Computed values

tetragonal CaScAs in P4/nmm; DFT (r2SCAN); orbital-resolved DOS at E_F for Ca 3d (eV⁻¹ per Ca atom): 0.17; orbital-resolved DOS at E_F for Sc 3d (eV⁻¹ per Sc atom): 0.54; orbital-resolved DOS at E_F for As 4s (eV⁻¹ per As atom): 0.008; orbital-resolved DOS at E_F for As 4p (eV⁻¹ per As atom): 0.081
monoclinic CsNiPaTe₃ in P2₁/m; r2SCAN+rVV10; orbital-resolved DOS at E_F for Ni 3d (eV⁻¹ per Ni atom): 0.21; orbital-resolved DOS at E_F for Pa 6d (eV⁻¹ per Pa atom): 0.24; orbital-resolved DOS at E_F for Pa 5f (eV⁻¹ per Pa atom): 1.36; orbital-resolved DOS at E_F for Te 5s (eV⁻¹ per Te atom): 0.002; orbital-resolved DOS at E_F for Te 5p (eV⁻¹ per Te atom): 0.057
orthorhombic Ta₃WMn₄ in Pmmm; DFT (r2SCAN); orbital-resolved DOS at E_F for Ta 5d (eV⁻¹ per Ta atom): 0.19; orbital-resolved DOS at E_F for W 5d (eV⁻¹ per W atom): 0.42; orbital-resolved DOS at E_F for Mn 3d (eV⁻¹ per Mn atom): 0.29
cubic Fr₂MoI₆ in Fm-3m; r2SCAN+U+rVV10; orbital-resolved DOS at E_F for Mo 4d (eV⁻¹ per Mo atom): 0.53; orbital-resolved DOS at E_F for I 5p (eV⁻¹ per I atom): 1.78
monoclinic Sc₈C₃Se₂ in C2/m; DFT (r2SCAN); orbital-resolved DOS at E_F for Sc 3d (eV⁻¹ per Sc atom): 0.88; orbital-resolved DOS at E_F for C 2p (eV⁻¹ per C atom): 0.076; orbital-resolved DOS at E_F for Se 4p (eV⁻¹ per Se atom): 0.045
orthorhombic Sr₂Ir₂CuSi₃ in Amm2; DFT (r2SCAN); orbital-resolved DOS at E_F for Sr 4d (eV⁻¹ per Sr atom): 0.48; orbital-resolved DOS at E_F for Ir 5d (eV⁻¹ per Ir atom): 0.28; orbital-resolved DOS at E_F for Cu 3d (eV⁻¹ per Cu atom): 0.12; orbital-resolved DOS at E_F for Si 3p (eV⁻¹ per Si atom): 0.40
monoclinic Sr₃Ag₄Sn₂ in C2/m; DFT (r2SCAN); orbital-resolved DOS at E_F for Sr 4d (eV⁻¹ per Sr atom): 0.62; orbital-resolved DOS at E_F for Ag 4d (eV⁻¹ per Ag atom): 0.063; orbital-resolved DOS at E_F for Sn 5s (eV⁻¹ per Sn atom): 0.031; orbital-resolved DOS at E_F for Sn 5p (eV⁻¹ per Sn atom): 1.06
monoclinic Ca₂PdGa₂ in C2/m; DFT (r2SCAN); orbital-resolved DOS at E_F for Ca 3d (eV⁻¹ per Ca atom): 0.39; orbital-resolved DOS at E_F for Pd 4d (eV⁻¹ per Pd atom): 0.21; orbital-resolved DOS at E_F for Ga 4s (eV⁻¹ per Ga atom): 0.042; orbital-resolved DOS at E_F for Ga 4p (eV⁻¹ per Ga atom): 0.75
CoPt4Be in P4/mmm; DFT (r2SCAN); orbital-resolved DOS at E_F for Co 3d (eV⁻¹ per Co atom): 1.23; orbital-resolved DOS at E_F for Pt 5d (eV⁻¹ per Pt atom): 0.43
CdI2-type TiTe₂; r2SCAN+rVV10; orbital-resolved DOS at E_F for Ti 3d (eV⁻¹ per Ti atom): 0.88; orbital-resolved DOS at E_F for Te 5s (eV⁻¹ per Te atom): 0.007; orbital-resolved DOS at E_F for Te 5p (eV⁻¹ per Te atom): 0.15
tetragonal YZr₂Rh in P4mm; DFT (r2SCAN); orbital-resolved DOS at E_F for Y 4d (eV⁻¹ per Y atom): 0.94; orbital-resolved DOS at E_F for Zr 4d (eV⁻¹ per Zr atom): 0.80; orbital-resolved DOS at E_F for Rh 4d (eV⁻¹ per Rh atom): 0.57
orthorhombic MnPtSi in Pnma; DFT (r2SCAN); orbital-resolved DOS at E_F for Mn 3d (eV⁻¹ per Mn atom): 0.48; orbital-resolved DOS at E_F for Pt 5d (eV⁻¹ per Pt atom): 0.24; orbital-resolved DOS at E_F for Si 3p (eV⁻¹ per Si atom): 0.27
Zr2Cr3Fe in C2/m; DFT (r2SCAN); orbital-resolved DOS at E_F for Zr 4d (eV⁻¹ per Zr atom): 0.72; orbital-resolved DOS at E_F for Cr 3d (eV⁻¹ per Cr atom): 0.50; orbital-resolved DOS at E_F for Fe 3d (eV⁻¹ per Fe atom): 0.47
stannite Cu₂ZnGeTe₄; r2SCAN+rVV10; orbital-resolved DOS at E_F for Cu 3d (eV⁻¹ per Cu atom): 0.033; orbital-resolved DOS at E_F for Zn 3d (eV⁻¹ per Zn atom): 0.001; orbital-resolved DOS at E_F for Ge 4s (eV⁻¹ per Ge atom): 0.013; orbital-resolved DOS at E_F for Ge 4p (eV⁻¹ per Ge atom): 0.002; orbital-resolved DOS at E_F for Te 5s (eV⁻¹ per Te atom): 0.001; orbital-resolved DOS at E_F for Te 5p (eV⁻¹ per Te atom): 0.046
Sr2ZrNbO6 in Fm-3m; DFT (r2SCAN); orbital-resolved DOS at E_F for Sr 4d (eV⁻¹ per Sr atom): 0.057; orbital-resolved DOS at E_F for Zr 4d (eV⁻¹ per Zr atom): 0.58; orbital-resolved DOS at E_F for Nb 4d (eV⁻¹ per Nb atom): 1.26; orbital-resolved DOS at E_F for O 2p (eV⁻¹ per O atom): 0.034
monoclinic Na₃Y₂PaSe₆ in C2/m; r2SCAN+rVV10; orbital-resolved DOS at E_F for Y 4d (eV⁻¹ per Y atom): 0.73; orbital-resolved DOS at E_F for Pa 6d (eV⁻¹ per Pa atom): 0.48; orbital-resolved DOS at E_F for Pa 5f (eV⁻¹ per Pa atom): 2.38; orbital-resolved DOS at E_F for Se 4p (eV⁻¹ per Se atom): 0.056
V10Si6B in P-31m; DFT (r2SCAN); orbital-resolved DOS at E_F for V 3d (eV⁻¹ per V atom): 0.90; orbital-resolved DOS at E_F for Si 3p (eV⁻¹ per Si atom): 0.064; orbital-resolved DOS at E_F for B 2p (eV⁻¹ per B atom): 0.040
orthorhombic MgNiZn₄ in Pmma; DFT (r2SCAN); orbital-resolved DOS at E_F for Ni 3d (eV⁻¹ per Ni atom): 0.55; orbital-resolved DOS at E_F for Zn 3d (eV⁻¹ per Zn atom): 0.007
CuIn in Cmcm; DFT (r2SCAN); orbital-resolved DOS at E_F for Cu 3d (eV⁻¹ per Cu atom): 0.079; orbital-resolved DOS at E_F for In 5s (eV⁻¹ per In atom): 0.11; orbital-resolved DOS at E_F for In 5p (eV⁻¹ per In atom): 0.34
cubic Ni₃Si in Pm-3m; DFT (r2SCAN); orbital-resolved DOS at E_F for Ni 3d (eV⁻¹ per Ni atom): 0.65; orbital-resolved DOS at E_F for Si 3p (eV⁻¹ per Si atom): 0.053
orthorhombic Ba₅PdAu₂O in Cmc2₁; DFT (r2SCAN); orbital-resolved DOS at E_F for Ba 5d (eV⁻¹ per Ba atom): 0.48; orbital-resolved DOS at E_F for Pd 4d (eV⁻¹ per Pd atom): 0.038; orbital-resolved DOS at E_F for Au 5d (eV⁻¹ per Au atom): 0.019; orbital-resolved DOS at E_F for O 2p (eV⁻¹ per O atom): 0.042
cubic Ti₆PtSb in Pm-3; DFT (r2SCAN); orbital-resolved DOS at E_F for Ti 3d (eV⁻¹ per Ti atom): 0.86; orbital-resolved DOS at E_F for Pt 5d (eV⁻¹ per Pt atom): 0.11; orbital-resolved DOS at E_F for Sb 5s (eV⁻¹ per Sb atom): 0.013; orbital-resolved DOS at E_F for Sb 5p (eV⁻¹ per Sb atom): 0.096
cubic Tm₆Mn₂₃ in Fm-3m; DFT (r2SCAN); orbital-resolved DOS at E_F for Tm 5d (eV⁻¹ per Tm atom): 0.52; orbital-resolved DOS at E_F for Mn 3d (eV⁻¹ per Mn atom): 0.28
hexagonal Y₈MnIn₃ in P6₃mc; DFT (r2SCAN); orbital-resolved DOS at E_F for Y 4d (eV⁻¹ per Y atom): 0.51; orbital-resolved DOS at E_F for Mn 3d (eV⁻¹ per Mn atom): 0.61; orbital-resolved DOS at E_F for In 5s (eV⁻¹ per In atom): 0.008; orbital-resolved DOS at E_F for In 5p (eV⁻¹ per In atom): 0.16